Calculated properties

* [Hg(C3H4N2)2(H2O)2]2+ cation in aqueous media, roughly seesaw, singlet, ligand bound by 2 ring N, protonated at ring N ×2; ligand, in any protonation state: imidazole: B3LYP-D4/C-PCM with no outer waters maximum harmonic vibrational wavenumber 3848 cm-1